DFT results

HfTaSe$_{3}$Te in P3m1, #156, As substituting for Te, sublattice concentration 1/4 | vdW-DF3-opt2 (remark: doubtful: it includes the strain energy of another functional's geometry) | substitution energy: 0.30 eV
hafnium cobalt nickel silicide (Hf$_{2}$Co$_{3}$NiSi$_{4}$) in P$\bar{4}$m2, #115, Ta substituting for Hf, sublattice concentration 1/8 | PBEsol | substitution energy: 1.29 eV